| compound | symmetry | system | theory | remark | result |
|---|---|---|---|---|---|
| gaseous RuH2(CO)3 | - | name: tricarbonyldihydridoruthenium | CCSD(T)//ωB97X-D3(BJ) | not checked against measurements | vertical ionization energy 9.35 eV; adiabatic ionization energy (rearranged cation) 7.88 eV; electron affinity (vertical) 1.35 eV; adiabatic electron affinity Eea 1.66 eV; vertical electron detachment energy of the anion 1.85 eV |
| second TS along the Si-N cleavage path for the reaction of HF with the silicon nitride model cluster Si(OH)3-N(SiH3)2 (solvent: water) | - | 3 further explicit waters, etchant at 1 mol/L, associative path; at this point: H transfer | ωB97M-V/SMD//B3LYP-D4 | - | Si-N WBO (bond to leaving group) 0.57; charge of the central Si in Knizia's intrinsic atomic orbital scheme 1.87 e; q_IAO(leaving N) -1.23 e |
| the gas-phase ion-pair formation e⁻ + IrCl(PF3) → IrCl⁺ + PF3⁻ + e⁻ | - | - | ωB97M-V//ωB97X-D3(BJ) | not checked against measurements | thermochemical threshold at 0 K 11.63 eV |
| a-InGaZnO4 model prepared by cooling at 3 K/ps | - | Ga atom (bonded to 4 O; 3.44 Å from the defect) at interstitial H (charge +1; as a hydroxyl; nearest metals Ga at 2.3 Å, In at 2.5 Å, In at 2.8 Å, In at 3.1 Å and Zn at 3.2 Å) | DFT (r2SCAN) | not checked against measurements; a learned potential made the glass; without the cell's charged background, about 0.2 eV higher per unit of positive charge; with the core hole its sign may differ | initial-state Ga 1s core-level binding energy shift relative to the Ga average in the defect-free film -0.31 eV; ΔEB(Ga 1s, initial state) with respect to the same site in the defect-free cell 0.10 eV |
| Ti(NH)F3 adsorbed on the N/Ti termination of TiN(100) | - | - | rev-vdW-DF2 | - | N–H bond length in the adsorbate 1.02 Å |
| MeOH adsorbed on a free monolayer of MoS2 | - | coverage 0.72 per nm², intact | r²SCAN+rVV10 | - | Q_Bader(adsorbate), net 0.00 e; vacuum-level change caused by the adsorbate -0.19 eV |
| beta-Si3N4 | P63/m | Sb on N's site, on the N site with 3 Si neighbours at a mean 1.74 Å, net spin 0 μB at charge +4 and 1 μB at charge +3 | DD-r²SCAN | it has rearranged away from the named sites; an unsure charge correction; such barriers missed their lab check, and real ones can be far lower | classical barrier for hole capture at charge state +3 (configuration-coordinate diagram) 0.06 eV; Marcus barrier for valence-band hole capture by the +3 charge state 0.06 eV |
| Pt2Al3 | P-3m1 | randomly placed Pt vacancies, 6.0 per 100 lattice sites, or 15% of the Pt sites | DFT (PBEsol) | - | Fermi-level DOS per atom 0.21 states/(eV atom) |
| wurtzite GaN with Ca on 16.7% of the cation sites and Si on 16.7% of the cation sites | - | (0001) film at -2% biaxial strain, one quasi-random Ga32Ca8Si8N48 cell | DFT (PBEsol) | not checked against measurements | static dielectric constant in the c-plane, strain-clamped 10.67; c-axis static dielectric constant, strain-clamped 12.50 |
| clean Si(001)-2×1, with its top three layers of Ge | - | reaction SiH3CH3(g) → SiH2CH3* + H* (dissociative adsorption) at the two atoms of one dimer (bare Ge and bare Ge), 2.36 nm² cell | r²SCAN+rVV10 | - | d(Si–Ge) at the TS (bond formed) 2.96 Å; d(H–Ge) at the TS (bond formed) 1.59 Å; TS bond length of the Si–H bond that is cleaved 2.10 Å; lower bound on the imaginary mode frequency at the first-order saddle point 188 cm⁻¹ |
| Σ3 (55-1)/(117)[1-10] asymmetric tilt grain boundary in fluorite CoSi2 | - | - | RPBE | not checked against measurements; may include another fault beside the boundary; a lower structure may exist; may depend on the cell's size | grain boundary formation energy 0.999 J/m² |
| the gas-phase reaction Al(CH3CH(CH3)O)(C2H5)2 → Al(C2H5)2(CH3) + CH3CHO | - | - | RPBE//PBE0-D3(BJ) | not checked against measurements | ΔHr(T = 298 K) 128.3 kJ mol⁻¹ |
| α-cristobalite SiO2(101) with 4.9 single silanols per nm² | - | band of the Si-H stretch of SiH3 bonded to O (the higher in wavenumber of 2 such; 2 modes per cell) at the reacting site before the step O-SiH3* + H2O → O-SiH2(OH)* + H2 (earlier: SiH3(NiPr2) binds at O-H and loses NiPr2 as HNiPr2), 1.6 nm² cell | DFT (PBEsol) | not checked against measurements; rough, from few k-points | per-cell infrared absorption intensity summed over x and y in the surface plane 140 km/mol |
| reaction 23/2 NiAl(s) + Ni(Me-amd)2(g) → 5/2 Ni5Al3(s) + 4 AlN(s) + 7/2 C(s) + 9/2 CH4(g) | - | Me-amd: N,N'-dimethylacetamidinate | r²SCAN+rVV10//rev-vdW-DF2 | this method missed its lab check, putting depositions too far uphill | reaction energy (electronic) -12.71 eV; reaction Gibbs energy at 200 °C with all gaseous species at partial pressures of 1 bar -14.31 eV; reaction Gibbs energy at 300 °C with all gaseous species at partial pressures of 1 bar -14.57 eV; reaction Gibbs energy at 400 °C with all gaseous species at partial pressures of 1 bar -14.81 eV |
| SiH3I adsorbed on Si-terminated C54-TiSi2(111) | - | - | detailed balance with unit sticking on optB88-vdW//rev-vdW-DF2 | the same calculation in rev-vdW-DF2 missed its lab check on binding energies; a pose with a barely broken bond is lower; some starts fell apart, so it may be short-lived | log10 of the desorption rate constant in s⁻¹ at 200 °C 11.2; log10 of the desorption rate constant in s⁻¹ at 300 °C 11.8; log10 of the desorption rate constant in s⁻¹ at 400 °C 12.2 |
| surface reaction CH3C(C)CHC(C)CH3_ads → CH3C(C)CH_ads + CH3CC_ads on Ru(0001) with an O precoverage of 9.8 × 10¹⁴ atoms/cm² | - | 1.02 nm² cell | harmonic transition-state theory on rev-vdW-DF2 | this method missed its lab check on clean surfaces' barriers; the barrier may be too high, as the path starts above the reactants' lowest state | log10(kf/s⁻¹) at 200 °C -14.6; log10(kf/s⁻¹) at 300 °C -9.8; log10(kf/s⁻¹) at 400 °C -6.5; base-10 logarithm of the per-site reverse rate constant in s⁻¹ at 300 °C and unit coverages -0.2 |
| interstitial H at the interface between SiO2 and Si0.75Ge0.25(001) strained to the Si lattice | - | 6.8 Å into the Si0.75Ge0.25 from interface 2, bonded to 1 Ge + 1 Si at charge +1, bonded to 1 Si at charge -1, Fermi level at the VBM of Si0.75Ge0.25, against H2 molecules | DFT (r2SCAN) | one site in one model; not checked against measurements | E^f (q = +1) 1.28 eV; E^f (q = 0) 1.76 eV |
| SiH3(NMe2) adsorbed on hydroxylated monoclinic ZrO2(-111), with 4.5 bridging OH per nm² | - | coverage 0.75 per nm², intact | rev-vdW-DF2//r²SCAN+rVV10 | not checked against measurements; a bond of the surface opens | adsorption energy (negative if bound) -1.48 eV |
| AlN(10-10) surface with one NH2 bonded to each topmost Al atom and one H to each topmost N atom | - | reaction NH2* + aniline → NHPh* + NH3 (surface group's replacement), 0.93 nm² cell | r²SCAN+rVV10 | - | calculated final-state band gap Eg of the thin slab (with surface states, without any gas-phase product) 3.53 eV |
| amorphous phase of Cu65Al35 | - | melt-quenched | r²SCAN on PBEsol geometries | one sample is partly crystalline; a learned potential made the glass | approximate Cu contribution to the projected density of states at the Fermi level 84 %; approximate Al contribution to the projected density of states at the Fermi level 16 % |
| gas-phase ion-pair formation e⁻ + SnH3(SMe) → SnH3⁺ + SMe⁻ + e⁻ | - | - | B2GP-PLYP-D3(BJ)//ωB97X-D3(BJ) | not checked against measurements | thermochemical threshold at 0 K 8.75 eV |
| the aqueous cleavage of the Ge-Si bond of GeH(SiH3)F-SiH3 (a cluster model of SiGe) by HF2⁻ | - | 3 further explicit waters, etchant at 1 mol/L, associative path | LC-ωPBE-D3(BJ)/SMD//B3LYP-D4 | this method missed its lab check | complexation free energy at 25 °C (reactant complex minus separated reactants) 24.0 kJ mol⁻¹; activation free energy from the separated reactants to the first transition state (Ge–F bond formation) at 25 °C 39.8 kJ mol⁻¹; relative Gibbs energy of intermediate 1 (adduct, 25 °C, separated reactants = 0) 20.6 kJ mol⁻¹; Gibbs free energy change at 25 °C from the separated reactants to the second intermediate, with the bond broken and a new group bonded to the central atom 153.7 kJ mol⁻¹; Gibbs free energy of the third transition state (Ge–F bond formation with 2 H transfers) relative to the separated reactants at 25 °C 157.6 kJ mol⁻¹; relative Gibbs energy of the post-reaction complex (25 °C, separated reactants as zero) -6.3 kJ mol⁻¹ |
| aqueous half-reaction [MoOF(OH)2(H2O)2] + H⁺ + e⁻ ⇌ [MoF(OH)3(H2O)2] | - | - | PBE0-D3(BJ)/SMD//B3LYP-D4 with 12 explicit outer waters | the method's mean absolute error on like measurements is 0.19 V | standard reduction potential on the SHE scale -0.36 V |
| splitting of surface-bound SiHOC(CH3)(CHC(CH3)(O)) into acac* and SiH* on the Ni/Si-terminated (111) facet of NiSi | - | acac: acetylacetonate | harmonic transition-state theory on RPBE//rev-vdW-DF2 | - | log10(kf/s⁻¹) at 200 °C 7.7; log10(kf/s⁻¹) at 300 °C 8.6; log10(kf/s⁻¹) at 400 °C 9.2; base-10 logarithm of the per-site reverse rate constant in s⁻¹ at 300 °C and unit coverages 2.6 |
| perovskite-type CaZrO3 | - | (111) film at 0% biaxial strain, space group P21/c, pseudocubic axes a ≤ b ≤ c | DFT (PBEsol) | the same calculation in PBEsol on the r2SCAN+rVV10 structure missed its lab check | optical dielectric constant along the a axis 4.62; high-frequency dielectric constant along b 4.71; optical-frequency dielectric constant for E ∥ c 4.71 |
| gaseous PF5 | - | name: phosphorus pentafluoride | ωB97M-V//ωB97X-D3(BJ) | - | adiabatic minus vertical energy of the cation (relaxed cation is a loose complex of fragments) -2.09 eV |
| alpha-alumina | R-3c, #167 | C substituting for Al, charge -1, C3 symmetry, local vibrational mode: the only one found about its light atoms | DFT (r2SCAN) | its lab check passed, but had no case like this; further local modes may be missing | harmonic vibrational frequency 976 cm⁻¹; harmonic LVM frequency (defect carbon as ¹³C instead of ¹²C) 948 cm⁻¹ |
| an isolated pair of neutral Al and Ge atoms | - | lowest electronic state found, head-on collision, by centre-of-mass energy | scalar-relativistic CCSD(T) | not checked against measurements | turning-point distance for a collision energy of 1000 eV 0.4677 Å; turning-point distance for a collision energy of 3000 eV 0.3107 Å |
| polar orthorhombic (Pca21) HfO2 with Lu on 12.5% of the cation sites and Ta on 12.5% of the cation sites | - | stress-free, one quasi-random Hf24Lu4Ta4O64 cell, lowest unconstrained path found for polarization reversal in 32 formula units | DFT-LDA | not checked against measurements | ΔEsw (switching barrier) 51.2 meV per formula unit |
| amorphous In-Ga-Zn oxide (In:Ga:Zn = 4:2:3) | - | Zn atom (bonded to 4 O; 3.91 Å from the defect) at interstitial H (charge +1; as a hydroxyl; nearest metals Zn at 2.3 Å, Zn at 2.4 Å, Zn at 2.4 Å, In at 2.5 Å and Ga at 3.0 Å) | DFT (r2SCAN) | such values missed their lab check; a learned potential made the glass | ⁶⁷Zn NMR quadrupolar coupling parameter C_Q -18.4 MHz; asymmetry parameter of the nuclear quadrupole interaction 0.70 |
| reaction HI* → H* + I* on Al/Ni-terminated NiAl(110) precovered with 4.3 I per nm² | - | 0.94 nm² cell | harmonic transition-state theory on RPBE//rev-vdW-DF2 | - | base-10 logarithm of the per-site reverse rate constant in s⁻¹ at 300 °C and unit coverages 5.7 |
| TaC | Fm-3m | O trapped at a vacancy of C, O next to 6 Ta, including the vacancy's formation, O taken from O2 gas, removed C referred to the pure element | RPBE on rescaled r²SCAN geometries | not checked against measurements | solution energy without ZPE correction -1.82 eV; zero-point-corrected dissolution energy (zero-point term from r²SCAN) -1.81 eV |